Calculations on MgTaIr2 (Fm-3m) with r2SCAN yield a formation energy from the elements of -0.62 eV per atom.

Calculations on Hg₃Zn₂CdSe₃Te₃ (Cm, #8) with TM yield a computed E_g of 0.00 eV.

With optPBE-vdW, we obtain for PbSnSeTe (P4mm, #99) (uniaxial strain ε = +3% along [001]) a computed minimum direct energy gap of 0.249 eV.

With WC, we obtain for Fe₃Pd₃Ni₂ (Pmmm, #47) a computed E_g of 0.00 eV.

With GFN1-xTB (tight binding), we obtain for Ge₃C₂ (I-4m2, #119) (4 GPa) a volume of 14.5 Å³ per atom.

With MS0, we obtain for TiMnFe₄ (F-43m, #216) (+1.12% [001]/[110] shear strain) (remark: doubtful) a density of states within about 0.2 eV of the Fermi energy of 0.531 states/eV per atom, a near-E_F spin polarization of 10.25 % and a highest spin magnetic moment among all atomic sites of 3.614 μB.

With HSE06, we obtain for LaZnAl₂Si (I4mm, #107) a density of states within about 0.2 eV of the Fermi energy of 0.398 states/eV per atom.

Calculations on TiMo₂TaTe₈ (P-6m2, #187) with PBEsol yield a density of states within about 0.4 eV of the Fermi energy of 0.438 states/eV per atom.